Relaxed structures from a DFT study of SiH3SiH2SiH2 adsorbed on Si-terminated Mo3Si(110) precovered with 14.8 F per nm²

They can include metastable forms and reference structures, such as a clean host or a free molecule. Learned potentials proposed many of the starting structures, and made any amorphous part.

A slab (F20H7Mo48Si27), relaxed in rev-vdW-DF2 with the first 32 atoms held:
102
Lattice="11.9807 0 0 -3.9936 11.2955 0 0 0 25" pbc="T T F"
Si 5.99 0 6
Si 9.984 1.412 6
Si 1.997 2.824 6
Si 5.99 4.236 6
Si -1.997 5.648 6
Si 1.997 7.06 6
Si 5.99 8.472 6
Si -1.997 9.884 6
Mo 0.499 0.706 6.865
Mo 3.494 0.706 6.865
Mo -0.499 3.53 6.865
Mo 8.486 3.53 6.865
Mo 4.493 6.354 6.865
Mo 7.488 6.354 6.865
Mo 0.499 9.178 6.865
Mo 3.494 9.178 6.865
Mo 7.987 0.706 7.729
Mo 5.99 2.118 7.729
Mo 3.994 3.53 7.729
Mo 1.997 4.942 7.729
Mo 0 6.354 7.729
Mo -1.997 7.766 7.729
Mo 7.987 9.178 7.729
Mo 5.99 10.589 7.729
Mo 1.498 2.118 8.594
Mo 10.483 2.118 8.594
Mo 6.489 4.942 8.594
Mo 9.485 4.942 8.594
Mo 2.496 7.766 8.594
Mo 5.491 7.766 8.594
Mo -1.498 10.589 8.594
Mo 1.498 10.589 8.594
Si 4.009 1.419 9.408
Si 7.97 2.802 9.406
Si 0.018 4.239 9.43
Si 3.971 5.636 9.418
Si 8.001 7.052 9.447
Si 3.996 9.903 9.41
Si 7.976 11.294 9.404
Si -0.009 8.468 9.467
Mo -1.45 6.407 10.336
Mo -2.51 9.095 10.3
Mo 9.427 0.643 10.386
Mo 6.529 0.767 10.404
Mo 5.44 3.473 10.39
Mo 2.533 3.585 10.368
Mo 1.47 6.326 10.391
Mo 6.557 9.234 10.378
Mo 2.01 0.69 11.04
Mo 9.969 3.526 11.037
Mo 5.977 6.367 11.027
Mo 4.053 7.81 11.048
Mo 7.925 4.942 11.124
Mo 2.028 9.135 11.073
Mo -0.017 2.106 11.198
Mo 0.069 10.574 11.165
Mo 4.263 2.019 11.947
Mo 7.68 10.697 11.945
Mo 7.699 2.263 11.967
Mo 0.303 4.863 11.964
Mo 3.577 5.056 11.969
Mo 4.284 10.482 11.98
Mo 8.538 7.719 12.101
Mo -0.456 7.801 12.194
Si -1.954 9.988 12.725
Si 9.881 5.533 12.791
Si 1.406 2.603 13.236
Si 10.573 1.596 13.274
Si 6.733 4.66 13.339
Si 5.267 8.047 13.32
Si 1.167 10.965 13.396
F 3.045 3.129 13.513
F 8.91 1.261 13.587
F 5.085 4.626 13.679
F 2.61 5.917 13.726
F 6.911 8.11 13.685
F 2.825 11.065 13.677
Si 1.422 7.149 13.783
F 11.02 0.041 13.915
F 4.888 1.283 13.917
F 6.998 3.079 13.919
F 4.995 9.62 13.9
F 0.833 4.037 13.973
H -0.608 8.162 14.028
F 2.465 8.378 14.018
F 9.634 4.632 14.143
F -1.807 10.467 14.285
Si -2.098 7.588 14.408
F 1.402 1.657 14.529
F 10.785 2.388 14.646
F 7.167 5.496 14.637
F 4.822 7.23 14.621
F 0.76 10.253 14.772
H -1.573 6.432 15.197
F 0.966 6.805 15.285
H 7.893 9.83 15.728
Si -3.1 8.808 16.169
H 8.162 7.686 16.854
H -1.053 11.065 17.07
H -0.162 8.806 17.376
Si -1.365 9.676 17.502
H -1.829 9.676 18.921

A slab (F20H7Mo48Si27), relaxed in rev-vdW-DF2 with the first 32 atoms held:
102
Lattice="11.9807 0 0 -3.9936 11.2955 0 0 0 25" pbc="T T F"
Si 5.99 0 6
Si 9.984 1.412 6
Si 1.997 2.824 6
Si 5.99 4.236 6
Si -1.997 5.648 6
Si 1.997 7.06 6
Si 5.99 8.472 6
Si -1.997 9.884 6
Mo 0.499 0.706 6.865
Mo 3.494 0.706 6.865
Mo -0.499 3.53 6.865
Mo 8.486 3.53 6.865
Mo 4.493 6.354 6.865
Mo 7.488 6.354 6.865
Mo 0.499 9.178 6.865
Mo 3.494 9.178 6.865
Mo 7.987 0.706 7.729
Mo 5.99 2.118 7.729
Mo 3.994 3.53 7.729
Mo 1.997 4.942 7.729
Mo 0 6.354 7.729
Mo -1.997 7.766 7.729
Mo 7.987 9.178 7.729
Mo 5.99 10.589 7.729
Mo 1.498 2.118 8.594
Mo 10.483 2.118 8.594
Mo 6.489 4.942 8.594
Mo 9.485 4.942 8.594
Mo 2.496 7.766 8.594
Mo 5.491 7.766 8.594
Mo -1.498 10.589 8.594
Mo 1.498 10.589 8.594
Si 4 1.428 9.406
Si 7.991 2.805 9.437
Si -0.015 4.239 9.441
Si 3.981 5.626 9.408
Si 7.973 7.067 9.438
Si 0.009 8.454 9.407
Si 3.986 9.89 9.422
Si 7.983 11.281 9.439
Mo -2.538 9.124 10.281
Mo 9.447 0.624 10.366
Mo 6.518 0.774 10.38
Mo 5.444 3.473 10.384
Mo 2.523 3.582 10.399
Mo 1.458 6.277 10.376
Mo -1.474 6.405 10.388
Mo 6.554 9.227 10.351
Mo 7.978 4.939 11.037
Mo 3.999 7.762 11.042
Mo -0.009 10.596 11.05
Mo 1.978 0.733 11.143
Mo -0.013 2.09 11.059
Mo 6.004 6.302 11.13
Mo 9.964 3.509 11.205
Mo 1.997 9.166 11.188
Mo -0.469 7.972 11.941
Mo 4.433 1.89 11.957
Mo 7.46 2.326 12.003
Mo 0.471 4.745 11.992
Mo 3.529 5.196 11.962
Mo 8.449 7.812 12.049
Mo 4.468 10.378 11.982
Mo 7.608 10.578 12.147
Si 5.891 8.301 12.808
Si -1.891 9.955 12.752
Si 10.035 2.019 13.226
Si 1.897 10.71 13.217
Si 1.887 1.977 13.342
Si 9.774 4.986 13.284
Si 6.081 5.12 13.346
Si 1.956 7.704 13.274
F 10.078 0.316 13.513
F 5.806 1.114 13.56
F 2.138 6.01 13.565
F 1.399 3.546 13.71
F 6.463 3.52 13.689
F 9.384 6.585 13.686
F 8.471 1.963 13.92
F 3.483 2.284 13.9
F 4.49 4.921 13.94
F -0.621 5.178 13.876
F 0.348 7.648 13.934
F 3.474 10.692 13.92
H 8.089 10.583 14.037
F 5.168 7.799 14.214
F -1.534 10.15 14.331
F 10.884 2.374 14.542
Si 7.588 9.17 14.478
F 1.08 10.317 14.537
F 9.112 4.383 14.619
F 6.766 5.771 14.641
F 2.673 8.138 14.636
F 1.347 1.27 14.675
H 8.788 8.454 14.997
H 4.894 10.214 15.925
Si 6.205 9.642 16.333
H 11.475 1.181 16.999
H 6.023 8.326 17.014
Si 7.488 11.129 17.632
H -3.097 10.612 17.723
H 6.898 11.205 19.001

A slab (F20H7Mo48Si27), relaxed in rev-vdW-DF2 with the first 32 atoms held:
102
Lattice="11.9807 0 0 -3.9936 11.2955 0 0 0 25" pbc="T T F"
Si 5.99 0 6
Si 9.984 1.412 6
Si 1.997 2.824 6
Si 5.99 4.236 6
Si -1.997 5.648 6
Si 1.997 7.06 6
Si 5.99 8.472 6
Si -1.997 9.884 6
Mo 0.499 0.706 6.865
Mo 3.494 0.706 6.865
Mo -0.499 3.53 6.865
Mo 8.486 3.53 6.865
Mo 4.493 6.354 6.865
Mo 7.488 6.354 6.865
Mo 0.499 9.178 6.865
Mo 3.494 9.178 6.865
Mo 7.987 0.706 7.729
Mo 5.99 2.118 7.729
Mo 3.994 3.53 7.729
Mo 1.997 4.942 7.729
Mo 0 6.354 7.729
Mo -1.997 7.766 7.729
Mo 7.987 9.178 7.729
Mo 5.99 10.589 7.729
Mo 1.498 2.118 8.594
Mo 10.483 2.118 8.594
Mo 6.489 4.942 8.594
Mo 9.485 4.942 8.594
Mo 2.496 7.766 8.594
Mo 5.491 7.766 8.594
Mo -1.498 10.589 8.594
Mo 1.498 10.589 8.594
Si 3.999 1.436 9.419
Si 7.994 2.813 9.415
Si -0.007 4.233 9.443
Si 3.969 5.638 9.416
Si 7.998 7.046 9.421
Si -0.007 8.481 9.425
Si 4.01 9.889 9.418
Si 7.978 11.289 9.424
Mo -1.45 6.423 10.32
Mo 9.448 0.634 10.399
Mo 6.524 0.754 10.391
Mo 5.488 3.47 10.362
Mo 2.522 3.572 10.384
Mo 1.454 6.281 10.379
Mo -2.538 9.095 10.356
Mo 6.516 9.229 10.389
Mo 2.01 0.678 11.039
Mo 5.972 6.316 11.024
Mo 2.018 9.16 11.038
Mo 9.978 3.51 11.113
Mo 0.082 10.623 11.137
Mo -0.008 2.085 11.173
Mo 7.947 4.957 11.2
Mo 4.001 7.749 11.161
Mo 4.366 2.121 12.013
Mo 7.633 2.248 11.957
Mo 0.392 4.8 12.01
Mo 3.669 4.965 11.999
Mo 8.354 7.723 12.039
Mo 4.337 10.441 12.004
Mo 7.664 10.635 12.009
Mo -0.409 7.881 12.118
Si -1.996 5.682 12.634
Si -1.727 9.993 12.73
Si 2.026 7.217 12.863
Si 10.187 1.69 13.074
Si 1.196 10.861 13.385
Si 1.071 2.214 13.461
F 4.23 3.673 13.457
Si 5.024 7.913 13.455
F 8.075 9.251 13.536
F 8.594 1.041 13.558
Si 7.261 4.625 13.634
F 2.672 1.855 13.668
F 2.574 5.794 13.722
F 6.599 7.452 13.694
F 2.821 10.62 13.707
F 10.774 0.241 13.796
F 5.185 1.176 13.879
F 1.037 3.831 13.943
F 5.167 9.531 13.896
F 7.027 2.978 13.95
H -0.526 8.129 13.96
F 2.001 8.039 14.277
F -1.87 10.372 14.297
F 10.244 2.647 14.38
F 5.952 5.168 14.377
Si -1.006 6.712 14.531
F 8.368 4.902 14.786
F 4.437 7.359 14.83
F 0.639 10.237 14.75
F 0.623 1.566 14.855
H 0.154 5.95 15.086
H 8.32 7.93 15.806
Si -2.351 7.446 16.324
H -1.349 10.415 16.969
H 9.438 6.204 17.133
H 0.306 8.697 17.529
Si -1.141 9.06 17.542
H -1.646 9.016 18.946

A slab (F20H7Mo48Si27), relaxed in rev-vdW-DF2 with the first 32 atoms held:
102
Lattice="11.9807 0 0 -3.9936 11.2955 0 0 0 25" pbc="T T F"
Si 5.99 0 6
Si 9.984 1.412 6
Si 1.997 2.824 6
Si 5.99 4.236 6
Si -1.997 5.648 6
Si 1.997 7.06 6
Si 5.99 8.472 6
Si -1.997 9.884 6
Mo 0.499 0.706 6.865
Mo 3.494 0.706 6.865
Mo -0.499 3.53 6.865
Mo 8.486 3.53 6.865
Mo 4.493 6.354 6.865
Mo 7.488 6.354 6.865
Mo 0.499 9.178 6.865
Mo 3.494 9.178 6.865
Mo 7.987 0.706 7.729
Mo 5.99 2.118 7.729
Mo 3.994 3.53 7.729
Mo 1.997 4.942 7.729
Mo 0 6.354 7.729
Mo -1.997 7.766 7.729
Mo 7.987 9.178 7.729
Mo 5.99 10.589 7.729
Mo 1.498 2.118 8.594
Mo 10.483 2.118 8.594
Mo 6.489 4.942 8.594
Mo 9.485 4.942 8.594
Mo 2.496 7.766 8.594
Mo 5.491 7.766 8.594
Mo -1.498 10.589 8.594
Mo 1.498 10.589 8.594
Si 3.999 1.436 9.419
Si 7.994 2.813 9.415
Si -0.007 4.233 9.443
Si 3.969 5.638 9.416
Si 7.998 7.046 9.422
Si -0.007 8.482 9.425
Si 4.01 9.889 9.418
Si 7.978 11.289 9.424
Mo -1.449 6.424 10.32
Mo 9.448 0.635 10.399
Mo 6.524 0.754 10.391
Mo 5.488 3.47 10.362
Mo 2.522 3.571 10.385
Mo 1.454 6.281 10.379
Mo -2.538 9.096 10.356
Mo 6.516 9.229 10.389
Mo 2.01 0.678 11.039
Mo 5.972 6.316 11.025
Mo 2.018 9.16 11.038
Mo 9.979 3.51 11.113
Mo 0.083 10.623 11.137
Mo -0.008 2.084 11.174
Mo 7.948 4.957 11.201
Mo 4.001 7.748 11.161
Mo 4.366 2.121 12.013
Mo 7.633 2.248 11.956
Mo 0.392 4.8 12.01
Mo 3.67 4.965 11.999
Mo 8.354 7.723 12.04
Mo 4.338 10.442 12.004
Mo 7.664 10.634 12.009
Mo -0.409 7.881 12.118
Si -1.996 5.683 12.634
Si -1.728 9.994 12.729
Si 2.026 7.217 12.864
Si 10.188 1.69 13.075
Si 1.196 10.862 13.386
Si 1.073 2.213 13.461
F 4.23 3.673 13.457
Si 5.022 7.913 13.455
F 8.073 9.25 13.537
F 8.595 1.042 13.558
Si 7.261 4.623 13.635
F 2.673 1.854 13.669
F 2.573 5.795 13.722
F 6.597 7.452 13.692
F 2.821 10.621 13.707
F 10.775 0.241 13.797
F 5.186 1.178 13.879
F 7.027 2.977 13.95
F 1.039 3.83 13.942
F 5.166 9.532 13.897
H -0.525 8.128 13.961
F 2 8.039 14.277
F -1.871 10.372 14.297
F 10.244 2.648 14.38
F 5.952 5.167 14.378
Si -1.006 6.711 14.532
F 8.369 4.899 14.787
F 4.437 7.36 14.831
F 0.639 10.24 14.75
F 0.623 1.567 14.855
H 0.154 5.951 15.088
H 8.308 7.92 15.807
Si -2.357 7.446 16.321
H -1.372 10.423 16.977
H 9.443 6.204 17.132
H 0.304 8.708 17.48
Si -1.143 9.063 17.532
H -1.614 8.998 18.947

A slab (F20H7Mo48Si27), relaxed in rev-vdW-DF2 with the first 32 atoms held:
102
Lattice="11.9807 0 0 -3.9936 11.2955 0 0 0 25" pbc="T T F"
Si 5.99 0 6
Si 9.984 1.412 6
Si 1.997 2.824 6
Si 5.99 4.236 6
Si -1.997 5.648 6
Si 1.997 7.06 6
Si 5.99 8.472 6
Si -1.997 9.884 6
Mo 0.499 0.706 6.865
Mo 3.494 0.706 6.865
Mo -0.499 3.53 6.865
Mo 8.486 3.53 6.865
Mo 4.493 6.354 6.865
Mo 7.488 6.354 6.865
Mo 0.499 9.178 6.865
Mo 3.494 9.178 6.865
Mo 7.987 0.706 7.729
Mo 5.99 2.118 7.729
Mo 3.994 3.53 7.729
Mo 1.997 4.942 7.729
Mo 0 6.354 7.729
Mo -1.997 7.766 7.729
Mo 7.987 9.178 7.729
Mo 5.99 10.589 7.729
Mo 1.498 2.118 8.594
Mo 10.483 2.118 8.594
Mo 6.489 4.942 8.594
Mo 9.485 4.942 8.594
Mo 2.496 7.766 8.594
Mo 5.491 7.766 8.594
Mo -1.498 10.589 8.594
Mo 1.498 10.589 8.594
Si 4 1.428 9.406
Si 7.991 2.805 9.437
Si -0.015 4.239 9.441
Si 3.981 5.626 9.408
Si 7.973 7.067 9.438
Si 0.009 8.455 9.407
Si 3.986 9.89 9.422
Si 7.983 11.281 9.44
Mo -2.538 9.124 10.281
Mo 9.447 0.624 10.366
Mo 6.518 0.774 10.38
Mo 5.444 3.473 10.384
Mo 2.523 3.582 10.399
Mo 1.458 6.277 10.376
Mo -1.474 6.406 10.388
Mo 6.554 9.227 10.351
Mo 7.978 4.939 11.037
Mo 4 7.761 11.041
Mo 1.978 0.733 11.143
Mo -0.013 2.091 11.059
Mo 6.004 6.302 11.129
Mo -0.009 10.597 11.05
Mo 9.964 3.509 11.204
Mo 1.997 9.166 11.188
Mo -0.469 7.972 11.941
Mo 4.433 1.89 11.957
Mo 7.459 2.326 12.003
Mo 0.471 4.745 11.992
Mo 3.529 5.196 11.962
Mo 8.449 7.812 12.048
Mo 4.468 10.377 11.982
Mo 7.608 10.578 12.147
Si 5.891 8.301 12.808
Si -1.891 9.954 12.752
Si 10.034 2.022 13.228
Si 1.897 10.711 13.217
Si 1.887 1.977 13.342
Si 9.773 4.989 13.283
Si 6.081 5.119 13.345
Si 1.955 7.705 13.274
F 10.08 0.319 13.513
F 5.807 1.116 13.56
F 2.138 6.01 13.565
F 1.398 3.547 13.71
F 6.463 3.52 13.689
F 9.384 6.588 13.687
F 8.471 1.964 13.921
F 3.483 2.284 13.9
F 4.489 4.92 13.94
F -0.622 5.18 13.875
F 0.349 7.648 13.934
F 3.474 10.693 13.92
H 8.088 10.584 14.037
F 5.167 7.796 14.213
F -1.535 10.148 14.332
F 10.885 2.379 14.542
Si 7.585 9.172 14.477
F 1.079 10.318 14.536
F 9.111 4.385 14.617
F 6.766 5.771 14.64
F 2.673 8.139 14.635
F 1.347 1.27 14.674
H 8.784 8.454 14.996
H 4.885 10.2 15.924
Si 6.202 9.641 16.332
H 11.449 1.192 16.985
H 6.034 8.324 17.015
Si 7.474 11.143 17.623
H -3.106 10.638 17.711
H 6.887 11.219 18.993

A slab (F20Mo48Si24), relaxed in rev-vdW-DF2 with the first 32 atoms held:
92
Lattice="11.9807 0 0 -3.9936 11.2955 0 0 0 25" pbc="T T F"
Si 5.99 0 6
Si 9.984 1.412 6
Si 1.997 2.824 6
Si 5.99 4.236 6
Si -1.997 5.648 6
Si 1.997 7.06 6
Si 5.99 8.472 6
Si -1.997 9.884 6
Mo 0.499 0.706 6.865
Mo 3.494 0.706 6.865
Mo -0.499 3.53 6.865
Mo 8.486 3.53 6.865
Mo 4.493 6.354 6.865
Mo 7.488 6.354 6.865
Mo 0.499 9.178 6.865
Mo 3.494 9.178 6.865
Mo 7.987 0.706 7.729
Mo 5.99 2.118 7.729
Mo 3.994 3.53 7.729
Mo 1.997 4.942 7.729
Mo 0 6.354 7.729
Mo -1.997 7.766 7.729
Mo 7.987 9.178 7.729
Mo 5.99 10.589 7.729
Mo 1.498 2.118 8.594
Mo 10.483 2.118 8.594
Mo 6.489 4.942 8.594
Mo 9.485 4.942 8.594
Mo 2.496 7.766 8.594
Mo 5.491 7.766 8.594
Mo -1.498 10.589 8.594
Mo 1.498 10.589 8.594
Si 11.964 0.004 9.411
Si 4.004 1.42 9.425
Si 7.976 2.816 9.422
Si 0.026 4.232 9.44
Si 4.004 5.619 9.424
Si 7.982 7.047 9.448
Si 0 8.477 9.44
Si 4.001 9.911 9.402
Mo -1.463 6.397 10.282
Mo -2.531 9.112 10.27
Mo 9.437 0.664 10.383
Mo 6.524 0.77 10.396
Mo 5.444 3.48 10.406
Mo 2.54 3.578 10.39
Mo 1.477 6.302 10.392
Mo 6.538 9.243 10.394
Mo 3.985 7.792 10.99
Mo 2.026 9.147 11.039
Mo 2.005 0.659 11.066
Mo 9.989 3.564 11.085
Mo 5.99 6.435 11.118
Mo -0.008 2.112 11.18
Mo 7.956 4.95 11.167
Mo 0.04 10.561 11.171
Mo 4.276 1.992 11.97
Mo 7.685 2.24 11.967
Mo 0.311 4.89 12.001
Mo 3.578 5.075 11.976
Mo -0.496 7.719 12.041
Mo 8.54 7.731 12.017
Mo 4.342 10.471 11.956
Mo 7.682 10.702 11.964
Si -1.958 9.833 12.801
Si 9.923 5.67 12.853
Si 10.481 1.625 13.204
Si 1.385 2.498 13.266
Si 6.695 4.586 13.334
Si 5.772 7.798 13.305
Si 1.184 10.876 13.396
F 8.845 1.123 13.545
F 3.019 2.957 13.574
F 5.043 4.504 13.679
Si 1.419 7.12 13.687
F 5.246 9.381 13.669
F 2.842 10.904 13.681
F 2.565 5.851 13.783
F 2.556 8.292 13.768
F 11.009 0.126 13.913
F 4.935 1.183 13.927
F 6.973 2.985 13.898
F 7.31 8.04 13.942
F 0.833 3.954 13.96
F 9.854 5.312 14.429
F -1.909 10.118 14.395
F 1.285 1.543 14.545
F 10.57 2.536 14.517
F 5.046 7.111 14.556
F 7.158 5.345 14.658
F 0.744 10.111 14.725
F 0.848 7.034 15.174
